First-principles data

Compound, Space group, Case, observed, Functional, Remark, Result
InCdPS, R3m, -, -, HSE, -, "minimum vertical separation between the two lowest conduction bands near the CBM (HSE06, up to 5 eV) 1.20 eV"
PbPo, P6₃/mmc, -, -, r²SCAN+rVV10, -, shear modulus of elasticity 20 GPa; Young's modulus 51 GPa
GaCdAsSe, R3m, -, -, HSE, -, calculated band gap 1.07 eV
WBO₃, P6₃/m, -, -, Boltzmann equation in r²SCAN+U, without scattering by spins, "lattice thermal conductivity anisotropy κ_max/κ_min at 300 K (r2SCAN+U, BTE) 1.63; lattice thermal conductivity along the least conductive direction at 300 K (BTE, r2SCAN+U) 15.27 W m-1 K-1; κl,avg (300 K, phonon BTE, r2SCAN+U) 18.47 W m-1 K-1; average κ_lat (r2SCAN+U, 300 K, grain size 20 nm) 5.3 W m-1 K-1"
MnRaO₃, P6₃/mmc, -, -, HSE, -, formation energy per atom -2.24 eV per atom
VGaO₄, P2/c, -, -, HSE, -, calculated band gap 5.02 eV
Sr₂Ba₂P₂O, I4/mmm, -, -, r²SCAN, -, ion-clamped dielectric constant (r²SCAN) 6.88
Tl5V3O12, C2/c, -, -, r²SCAN+U, -, shear modulus of elasticity 26 GPa; Young's modulus 70 GPa
CuKO, Cmcm, "temperature: 600, bands: hse06, doping: 21", -, "Boltzmann transport at a constant relaxation time (r²SCAN's bands fitted to HSE06's, with spin-orbit coupling)", -, "S (n-type, 10²¹ cm⁻³, 600 K, constant τ) -118 μV/K; m*_cond (n-type, n = 10²¹ cm⁻³, T = 600 K) 1.39 mₑ; Nv*K* (n-type, n = 10²¹ cm⁻³, T = 600 K) 2.0; (S²σ)_max for electron doping (CRTA, τ = 10 fs, T = 600 K) 29.4 μW/(cm K²); n-type PF_max (best axis, 600 K, τ = 10 fs) 47.1 μW/(cm K²); n-type power factor anisotropy at 600 K (best-axis peak over worst-axis value at the same doping) 2.4"
GaPdLi, P3m1, -, -, r²SCAN, -, formation energy per atom -0.57 eV per atom
2H-CuAlO2, P63/mmc, "temperature: 300, grain: 1000", "CuAlO2 (delafossite, R-3m): thermal conductivity 3.5 W/(m K) (298 K, bulk material)", r²SCAN, -, "maximum directional lattice thermal conductivity at 300 K from the Boltzmann transport equation with r2SCAN 79.73 W m-1 K-1; mean κ_lat at 300 K with no phonon–isotope scattering (r2SCAN phonon BTE) 64.65 W m-1 K-1; four-phonon contribution to the total scattering rate of heat-carrying phonons at 300 K (BTE, r2SCAN) 7.5 %; mean free path above which phonons carry half of the heat at 300 K (Boltzmann transport, r²SCAN) 74.8 nm; lattice thermal conductivity along the a axis at 300 K from the Boltzmann transport equation with r2SCAN 55.61 W m-1 K-1; lattice thermal conductivity along the b axis at 300 K (BTE, r2SCAN) 55.61 W m-1 K-1"
Sc₅BiTl₂Te₁₀, C2/m, -, -, HSE, -, net magnetization 0.00 μ_B/atom